Calculations on an O atom (bonded to 1 In and 2 Zn; to 2 In and 2 Zn without the defect; 3.48 Å from the defect) at an O vacancy (charge 0; the missing O was bonded to 3 In and 1 Zn; nearest metals In at 1.6 Å, Zn at 1.8 Å, In at 2.0 Å, In at 2.9 Å and In at 3.7 Å) in a-InZnO (In:Zn = 2:1) with LAK on r2SCAN geometries (remark: such values missed their lab check; a learned potential made the glass; includes a lasting rearrangement of the glass) yield a quadrupole coupling C_Q of ¹⁷O of 3.37 MHz. With r2SCAN, we obtain for an O atom (bonded to 3 Ga; 3.32 Å from the defect) at an O vacancy holding one H (charge +1; as H on metal; the missing O was bonded to 2 Ga and 2 Zn; nearest metals Ga at 2.2 Å, Zn at 2.4 Å, Ga at 2.4 Å, Zn at 2.6 Å and Ga at 3.5 Å) in a-GaZnO (Ga:Zn = 2:1) (remark: such values missed their lab check; a learned potential made the glass) a quadrupole coupling C_Q of ¹⁷O of 5.56 MHz and a field-gradient asymmetry η of 0.15. Calculations on an O atom (bonded to 2 In and 1 Zn; 1.52 Å from the defect) at interstitial H (charge -1; as a hydroxyl; nearest metals Zn at 2.3 Å, Zn at 2.5 Å, In at 2.6 Å, In at 2.6 Å and In at 2.8 Å) in amorphous In-Zn oxide (In:Zn = 1:2) with LAK on r2SCAN geometries (remark: such values missed their lab check; a learned potential made the glass; it may ionize in a larger cell; metals trap two of the electrons, and in HSE06 such forms are almost never as stable as charge +1; includes a lasting rearrangement of the glass) yield a quadrupole coupling C_Q of ¹⁷O of 2.82 MHz. With HSE06 on r2SCAN geometries, we obtain for an O atom (bonded to 1 In and 2 Ga; 2.92 Å from the defect) at an O vacancy (charge +2; the missing O was bonded to 1 In and 2 Ga; nearest metals Ga at 2.1 Å, Ga at 2.3 Å, In at 2.4 Å, Ga at 3.1 Å and Ga at 3.2 Å) in amorphous In-Ga oxide (In:Ga = 1:5) (remark: such values missed their lab check; a learned potential made the glass; includes a lasting rearrangement of the glass; the sign means little, as η is near 1) a quadrupole coupling C_Q of ¹⁷O of 5.71 MHz. With HSE06 on r2SCAN geometries, we obtain for an O atom (bonded to 4 Zn; 2.90 Å from the defect) at an O vacancy holding one H (charge -1; as H on metal; the missing O was bonded to 1 Ga and 3 Zn; nearest metals Ga at 1.7 Å, Zn at 1.8 Å, Zn at 2.3 Å, Zn at 2.6 Å and Zn at 3.1 Å) in a-GaZnO (Ga:Zn = 1:5) (remark: such values missed their lab check; a learned potential made the glass; it may ionize in a larger cell; metals trap two of the electrons, and in HSE06 such forms are almost never as stable as charge +1) a quadrupole coupling C_Q of ¹⁷O of -1.88 MHz. Calculations on an O atom (bonded to 2 In and 1 Ga; 3.91 Å from the defect) at an O vacancy holding two H (charge +2; as one H on metal and a hydroxyl; the missing O was bonded to 1 In and 2 Ga; nearest metals Ga at 2.0 Å, Ga at 2.1 Å, In at 2.4 Å, In at 3.0 Å and Ga at 3.7 Å) in a-InGaO (In:Ga = 2:1) with HSE06 on r2SCAN geometries (remark: such values missed their lab check; a learned potential made the glass) yield a quadrupole coupling C_Q of ¹⁷O of 5.95 MHz. Calculations on an O atom (bonded to 3 Ga; 3.99 Å from the defect) at interstitial H (charge -1; as a hydroxyl; nearest metals Ga at 2.3 Å, Ga at 2.3 Å, Zn at 3.0 Å, Ga at 3.0 Å and Ga at 3.1 Å) in a-GaZnO (Ga:Zn = 5:1) with r2SCAN (remark: such values missed their lab check; a learned potential made the glass; the structure isn't a minimum in HSE06; metals trap two of the electrons) yield a quadrupole coupling C_Q of ¹⁷O of 4.07 MHz and a field-gradient asymmetry η of 0.59. With HSE06 on r2SCAN geometries, we obtain for an O atom (bonded to 2 In and 1 Zn; 3.61 Å from the defect) at interstitial H (charge +1; as a hydroxyl; nearest metals Zn at 2.4 Å, In at 2.5 Å, Zn at 2.5 Å, Ga at 2.6 Å and Zn at 2.7 Å) in amorphous In-Ga-Zn-O (In:Ga:Zn = 3:2:1) (remark: such values missed their lab check; a learned potential made the glass; the sign means little, as η is near 1) a quadrupole coupling C_Q of ¹⁷O of 4.56 MHz. Calculations on an O atom (bonded to 4 In; 2.97 Å from the defect) at interstitial H (charge -1; as a hydroxyl; nearest metals In at 2.6 Å, In at 2.7 Å, In at 2.7 Å, In at 3.0 Å and In at 3.1 Å) in amorphous In-Ga-Zn-O (In:Ga:Zn = 4:1:1) with r2SCAN (remark: such values missed their lab check; a learned potential made the glass; it may ionize in a larger cell; metals trap two of the electrons, and in HSE06 such forms are almost never as stable as charge +1) yield a quadrupole coupling C_Q of ¹⁷O of -1.94 MHz and a field-gradient asymmetry η of 0.78. Calculations on an O atom (bonded to 1 In, 1 Ga and 2 Zn; to 1 Ga and 2 Zn without the defect; 2.64 Å from the defect) at two interstitial H from a split H2 (charge 0; as one H on metal and a hydroxyl; the metals nearest to either H are Zn at 1.7 Å, Zn at 1.8 Å, Zn at 2.2 Å, In at 2.6 Å and In at 2.8 Å) in amorphous In-Ga-Zn-O (In:Ga:Zn = 2:1:3) with HSE06 on r2SCAN geometries (remark: such values missed their lab check; a learned potential made the glass) yield a quadrupole coupling C_Q of ¹⁷O of -2.00 MHz. Calculations on an O atom (bonded to 1 In and 2 Ga; 3.55 Å from the defect) at interstitial H (charge -1; as a hydroxyl; nearest metals Ga at 2.3 Å, Ga at 2.4 Å, In at 2.7 Å, In at 2.8 Å and In at 3.0 Å) in amorphous In-Ga-Zn-O (In:Ga:Zn = 2:3:1) with LAK on r2SCAN geometries (remark: such values missed their lab check; a learned potential made the glass; metals trap two of the electrons, and in HSE06 such forms are almost never as stable as charge +1; includes a lasting rearrangement of the glass) yield a quadrupole coupling C_Q of ¹⁷O of 4.12 MHz.